{"compound": "Zn3GaAlSe6", "space_group": "R3", "method": "r²SCAN", "root mean square atomic displacement (Se, ∥ c, 298 K) [Å]": 0.101, "u_rms of Se perpendicular to c at 298 K [Å]": 0.102}